Calculated properties

NbFeCoSi [F-43m], -3% uniaxial strain along [110] by CHGNet 0.3.0 (machine-learned potential) -> strain-induced change in total energy -2.373 meV per atom, stress along the uniaxial loading direction (positive for tension) 0.730 GPa